DFT results

Crystal, Case, Method, Remark, Bond dissociation energy at 0 K [eV]
gas-phase dissociation Mo(NtBu)2(NH2)2 → Mo(NtBu)(NH2)2 + NtBu, -, ωB97M-V//ωB97X-D3(BJ), not checked against measurements; a ground state's spin is unsure, 4.70
the gas-phase dissociation TaCl4(NMe2) → TaCl4 + NMe2, -, r²SCAN-D4//ωB97X-D3(BJ), not checked against measurements, 3.14
gas-phase dissociation YMe2 → YMe + CH3, -, PBE0-D3(BJ)//ωB97X-D3(BJ), not checked against measurements, 2.53
gas-phase dissociation InMe3 → InMe2 + CH3, -, r²SCAN-D4//ωB97X-D3(BJ), not checked against measurements, 2.42
unimolecular decomposition of BeCl2(g) to BeCl(g) and Cl(g), -, ωB97M-V//ωB97X-D3(BJ), not checked against measurements, 5.67
gas-phase dissociation ZrCl(OMe)2 → ZrCl(OMe) + OCH3, -, PBE0-D3(BJ)//ωB97X-D3(BJ), not checked against measurements; a ground state's spin is unsure, 5.02
gas-phase dissociation AlBr3(py) → AlBr2(py) + Br, py: pyridine, ωB97M-V//ωB97X-D3(BJ), not checked against measurements, 4.61
unimolecular decomposition of GaCl2(OH2)(g) to GaCl(OH2)(g) and Cl(g), -, r²SCAN-D4//ωB97X-D3(BJ), not checked against measurements, 2.55
the gas-phase dissociation ReO3 → ReO2 + O, -, CCSD(T)//ωB97X-D3(BJ), not checked against measurements; some of this molecule's thresholds have a large triples correction, 6.51
unimolecular decomposition of SnOF2(g) to SnOF(g) and F(g), -, r²SCAN-D4//ωB97X-D3(BJ), not checked against measurements, 3.73
gas-phase dissociation InMe(tBu) → InMe + tBu, -, ωB97M-V//ωB97X-D3(BJ), not checked against measurements, 0.65
unimolecular gas-phase decomposition of CrO2(NH2)2 to CrO2(NH2) + NH2, -, r²SCAN-D4//ωB97X-D3(BJ), not checked against measurements; the double hybrid and the other functionals disagree; a structure keeps a stray imaginary mode, 2.91
unimolecular decomposition of InH2(OH2)(g) to InH(OH2)(g) and H(g), -, r²SCAN-D4//ωB97X-D3(BJ), not checked against measurements, 1.64
the gas-phase dissociation Ir(SiH3)(CO)4 → Ir(CO)4 + SiH3, -, PBE0-D3(BJ)//ωB97X-D3(BJ), not checked against measurements, 2.82
gas-phase dissociation Hf(NH2)2(NMe2)2 → Hf(NH2)2(NMe2) + NMe2, -, r²SCAN-D4//ωB97X-D3(BJ), not checked against measurements, 3.79
gas-phase dissociation nHexNH2 → CH3CH2CH2CH2CH2 + CH2NH2, parent molecule: hexylamine, CCSD(T)//ωB97X-D3(BJ), not checked against measurements, 3.49
gas-phase dissociation GaMe2Cl → GaMeCl + CH3, -, B2GP-PLYP-D3(BJ)//ωB97X-D3(BJ), not checked against measurements, 3.15
the gas-phase dissociation Te(SiH3) → Te + SiH3, -, CCSD(T)//ωB97X-D3(BJ), not checked against measurements, 2.57
unimolecular decomposition of SnHI(g) to SnI(g) and H(g), -, CCSD(T)//ωB97X-D3(BJ), not checked against measurements, 2.47
the gas-phase dissociation SiH3(OSiMe3) → SiH2(OSiMe3) + H, -, CCSD(T)//ωB97X-D3(BJ), not checked against measurements, 3.95
unimolecular decomposition of NbOBr3(g) to NbOBr2(g) and Br(g), -, r²SCAN-D4//ωB97X-D3(BJ), not checked against measurements, 3.96
the gas-phase dissociation Si(vinyl) → Si + C2H3, -, B2GP-PLYP-D3(BJ)//ωB97X-D3(BJ), not checked against measurements, 3.41
unimolecular decomposition of HNSi(g) to SiN(g) and H(g), parent molecule: iminosilylene, r²SCAN-D4//ωB97X-D3(BJ), not checked against measurements, 5.21
the gas-phase dissociation CF2=CFCH=CH2 → CH2CCFCF2 + H, "parent molecule: 1,1,2-trifluoro-1,3-butadiene", CCSD(T)//ωB97X-D3(BJ), not checked against measurements, 4.55